Crystal  Space group  Case  Functional  Remark  Result
Ag3In  No. 12  (100) surface plane, t_film = 15.1 Å  PBE  -  surface energy σ 0.6 J/m²
wurtzite BP  -  (10-10) surface plane, t_film = 11.1 Å  r²SCAN  doubtful: it includes the strain energy of another functional's geometry  surface energy σ 1.6 J/m²
Pb6S5Se  No. 12  -  PET-OMat-S (machine-learned potential)  -  enthalpy of formation -0.6 eV/atom
ordered Mg0.5Zn0.5O  No. 160  (11-20) surface plane, t_film = 4.9 Å  PBEsol  -  E_vac − E_VBM 5.5 eV